When a sheet of CdI2-type GeI2 (space group No. 164) (1 layer thick) is calculated with DFT-PBE, the EA is 3.69 eV. When the GaAlS3(0 1 0) surface (space group No. 9) (9.6 Å thin film) is calculated with DFT-r2SCAN, the EA is 4.19 eV. When the Na3As-type Li3P(11-20) surface (6.3 Å thin film) is calculated with HSE06@PBE, the EA is 2.90 eV. When a (110) film of AlAs (thickness ≈ 14 Å) is calculated with DFT-PBEsol, the EA is 4.61 eV. When a sheet of In3GaTe2Se2 (space group Cm) (2 layers) is calculated with r2SCAN+D4 (remark: doubtful), the EA is 4.34 eV. When the PbZnS2(0 1 0) surface (space group No. 8) (3.7 Å thin film) is calculated with DFT-PBE, the EA is 2.85 eV. When the GaAl2P3(0 1 0) surface (space group No. 44) (17.4 Å thin film) is calculated with PW91, the EA is 4.37 eV. When the chalcopyrite Ga0.5Al0.5P(1 1 0) surface (7.7 Å thin film) is calculated with HSE06@PBE, the EA is 4.03 eV. We ran DFT-PBE on the AlBP2(11-20) surface (space group No. 156) (13.9 Å thin film) and found that its EA is 4.12 eV. When a sheet of ordered Sn0.5Ge0.5S2 (space group No. 88) (1 layer thick) is calculated with rev-vdW-DF2, the EA is 4.52 eV. We ran WC on a (111) film of Rb2S (thickness ≈ 9 Å) and found that its EA is 0.33 eV. When the ordered Sn0.5Si0.5O2(1 1 0) surface (space group No. 20) (10.5 Å thin film) is calculated with DFT-PBE, the EA is 5.84 eV. When the c-BN(1 1 0) surface (9.0 Å thin film) is calculated with HSE06@PBE, the EA is 3.80 eV. Experimentally, BN (cubic, F-43m) has an electron affinity of -0.3 eV. When the β-NaS(11-20) surface (space group No. 194) (4.5 Å thin film) is calculated with DFT-PBE, the EA is 1.66 eV. We ran PBEsol+U on the ordered Hf0.5Ti0.5O2(1 0 0) surface (space group No. 31) (5.8 Å thin film) and found that its EA is 3.10 eV. When the (11-20) surface of K2ClI (space group R-3m) (11.4 Å film) is calculated with PBEsol+D3(BJ), the EA is 1.55 eV. We ran DFT (LDA) on the 2H-GaSb(10-10) surface (3.7 Å thin film) and found that its EA is 3.90 eV. Measurements on GaSb (F-43m) find an electron affinity of 4.06 eV (approximate value). We ran PBE+D3 on the Al2AsBi(11-20) surface (space group No. 156) (8.6 Å thin film) and found that its EA is 3.68 eV. We ran DFT-HSE06 on the (11-20) surface of GaBP2 (space group P3m1) (5.2 Å film) and found that its EA is 5.06 eV. We ran HSEsol on a sheet of GeSb2Se4 (space group R3m) (1 layer) (remark: doubtful) and found that its EA is 5.63 eV. When the (100) surface of BaLi2GeS4 (space group I-42m) (6.7 Å film) is calculated with DFT-r2SCAN, the EA is 3.25 eV. When the YAlO3(11-20) surface (space group No. 167) (10.6 Å thin film) is calculated with RPBE, the EA is 2.14 eV. We ran DFT-r2SCAN on the AlBN2(11-20) surface (space group No. 156) (8.6 Å thin film) and found that its EA is 2.20 eV. When a sheet of Al4InGaTe3Se3 is calculated with DFT-r2SCAN, the EA is 3.62 eV. We ran DFT-PBEsol on the CdHgZnTe3(1 0 0) surface (space group No. 44) (9.0 Å thin film) and found that its EA is 3.97 eV. When a sheet of Sb2Te2Se is calculated with DFT-PBEsol, the EA is 4.15 eV. We ran rev-vdW-DF2 on a sheet of orthorhombic As (1 layer thick) and found that its EA is 4.09 eV. We ran HSE06@PBE on the ordered Sn0.5Ge0.5O2(0 1 0) surface (space group No. 65) (13.3 Å thin film) and found that its EA is 6.56 eV. We ran DFT-r2SCAN on the ordered Mg0.5Cd0.5Se(1 1 0) surface (space group No. 31) (7.6 Å thin film) and found that its EA is 4.34 eV. When the 2H-GaAs(10-10) surface (10.3 Å thin film) is calculated with DFT (LDA), the EA is 4.12 eV. In experiments on GaAs (cubic, F-43m), the electron affinity is 4.07 eV. We ran DFT (LDA) on the (11-20) surface of InAlS3 (space group R3c) (6.4 Å film) and found that its EA is 5.13 eV. When the InAlO3(11-20) surface (space group No. 160) (11.5 Å thin film) is calculated with DFT-r2SCAN, the EA is 4.65 eV.